When Li substituting for Fe (8-fold site) in Fe5Si3 (space group P63/mcm) (5% Li) is calculated with BEEF-vdW, the density of states within about 0.4 eV of the Fermi level is 0.854 states/eV per atom, the spin polarisation near the Fermi level is -31.57 %, the net spin moment of the cell is 26.08 μB and the largest spin moment on one atom is 1.725 μB.